Calculated properties

| Crystal | Symmetry | Case | Theory | Remark | Result |
|---|---|---|---|---|---|
| ordered Ge1.5Si1.5N4 | Imm2 | Al-on-Si substitution (Al_Si) (6-fold site), 1-in-6 replacement | revPBE | doubtful: the moment doesn't fit the electron count, so bands are partly filled on this k-mesh | net spin magnetization integrated over the cell 0.812 Bohr magnetons; highest spin magnetic moment among all atomic sites 0.033 Bohr magnetons |
| ordered Cs0.5Rb0.5I | R-3m | neutral missing I atom (v_I), supercell size: 28 atoms | PBEsol0 | doubtful | net spin magnetization integrated over the cell 1 Bohr magnetons |
| scandium orthoaluminate (ScAlO3) | R3 | Zr-on-Sc substitution (Zr_Sc) (site 2 of 2), 1-in-8 replacement | r2SCAN | - | net spin magnetization integrated over the cell 1 Bohr magnetons; highest spin magnetic moment among all atomic sites 0.382 Bohr magnetons |
| InGa2Al3N6 | Cm | neutral Ga vacancy (site 1 of 2), 36-atom cell | mBJ | - | net spin magnetization integrated over the cell 3 Bohr magnetons; highest spin magnetic moment among all atomic sites 0.530 Bohr magnetons |
| ordered Mg0.5Cd0.25Zn0.25O | P4mm | Al-on-Zn substitution (Al_Zn), 1-in-4 replacement | PBE+D3(BJ) | doubtful | net spin magnetization integrated over the cell 0.013 Bohr magnetons; highest spin magnetic moment among all atomic sites 0.001 Bohr magnetons |
| anti-K2NiF4-type Sr4Sb2O | - | Bi-on-Sr substitution (Bi_Sr) (14-fold site), 5% Bi substitution | PBE | - | net spin magnetization integrated over the cell 0.965 Bohr magnetons; highest spin magnetic moment among all atomic sites 0.461 Bohr magnetons |
| ordered Sn0.5Ge0.5S2 | P3m1 | neutral native Ge interstitial (Ge_i), supercell size: 24 atoms | LDA | doubtful | net spin magnetization integrated over the cell 0.353 Bohr magnetons; highest spin magnetic moment among all atomic sites 0.072 Bohr magnetons |
| Al2GeSiO7 | Cm | F substituting for O (site 5 of 5), 14.3% F | r2SCAN | - | net spin magnetization integrated over the cell 1 Bohr magnetons |
| ordered LiTa0.5Nb0.5O3 | R3 | neutral missing Ta atom (v_Ta), supercell size: 40 atoms | PW91 | - | net spin magnetization integrated over the cell 5 Bohr magnetons; highest spin magnetic moment among all atomic sites 0.599 Bohr magnetons |
| ordered Mo0.5W0.5S0.5Se1.5 | P3m1 | neutral missing W atom (v_W), supercell size: 24 atoms | optB88-vdW | doubtful: the moment doesn't fit the electron count, so bands are partly filled on this k-mesh | net spin magnetization integrated over the cell 0.569 Bohr magnetons; highest spin magnetic moment among all atomic sites 0.068 Bohr magnetons |
| ordered HfS0.5Se1.5 | P3m1 | neutral missing Se atom (v_Se) (site 6 of 6), supercell size: 36 atoms | PBE+D3(BJ) | doubtful | net spin magnetization integrated over the cell 0.108 Bohr magnetons; highest spin magnetic moment among all atomic sites 0.018 Bohr magnetons |
| GeSi11 | C2 | neutral H at an interstitial site (H_i), supercell size: 36 atoms | PBE | doubtful | net spin magnetization integrated over the cell 0.136 Bohr magnetons; highest spin magnetic moment among all atomic sites 0.009 Bohr magnetons |
| Ge2SiN4 | I-42d | neutral missing Ge atom (v_Ge), supercell size: 28 atoms | LDA | - | net spin magnetization integrated over the cell 4 Bohr magnetons; highest spin magnetic moment among all atomic sites 0.249 Bohr magnetons |
| MgZn2O3 | P3m1 | N-on-O substitution (N_O) (next to 3 Mg and 1 Zn), 1-in-12 replacement | LDA+U | - | net spin magnetization integrated over the cell 1 Bohr magnetons; highest spin magnetic moment among all atomic sites 0.478 Bohr magnetons |
| willemite-II trisilicon tetranitride | - | C-on-N substitution (C_N), 1-in-16 replacement | LDA | - | net spin magnetization integrated over the cell 1 Bohr magnetons; highest spin magnetic moment among all atomic sites 0.479 Bohr magnetons |
| Bi2Sb2S3Te3 | - | Sn substituting for Bi in a sheet, 1 in 4 | HSEsol | doubtful | net spin magnetization integrated over the cell 0.499 Bohr magnetons; highest spin magnetic moment among all atomic sites 0.092 Bohr magnetons |
| zircon-type lutetium orthoarsenate | - | neutral missing As atom (v_As), supercell size: 48 atoms | PBE | - | net spin magnetization integrated over the cell 1 Bohr magnetons; highest spin magnetic moment among all atomic sites 0.356 Bohr magnetons |
| silicon(IV) oxide (SiO2) | C2 | neutral missing Si atom (v_Si) (site 1 of 3), supercell size: 24 atoms | WC | - | net spin magnetization integrated over the cell 2 Bohr magnetons; highest spin magnetic moment among all atomic sites 0.445 Bohr magnetons |
| β-gallium mononitride | - | neutral missing N atom (v_N), supercell size: 32 atoms | r2SCAN | doubtful | net spin magnetization integrated over the cell 0.333 Bohr magnetons; highest spin magnetic moment among all atomic sites 0.009 Bohr magnetons |
| kyanite (Al2SiO5) | - | neutral missing Al atom (v_Al) (site 4 of 4), supercell size: 32 atoms | r2SCAN | - | net spin magnetization integrated over the cell 3.001 Bohr magnetons; highest spin magnetic moment among all atomic sites 0.601 Bohr magnetons |
| nitratine (NaNO3) | R-3c | neutral Na vacancy, 40-atom cell | r2SCAN | - | net spin magnetization integrated over the cell 1 Bohr magnetons; highest spin magnetic moment among all atomic sites 0.054 Bohr magnetons |
| Ga3AlO6 | Cm | neutral Al vacancy, 40-atom cell | BLYP+D3 | - | net spin magnetization integrated over the cell 3 Bohr magnetons; highest spin magnetic moment among all atomic sites 0.583 Bohr magnetons |
| ZrGe3O8 | Pmmm | neutral Ge vacancy (site 3 of 3), 36-atom cell | r2SCAN | - | net spin magnetization integrated over the cell 3.926 Bohr magnetons; highest spin magnetic moment among all atomic sites 0.683 Bohr magnetons |
| GaAl2Sb3 | P3m1 | Si substituting for Ga (site 1 of 2), 1 in 6 | LDA | doubtful | net spin magnetization integrated over the cell 0.130 Bohr magnetons; highest spin magnetic moment among all atomic sites 0.022 Bohr magnetons |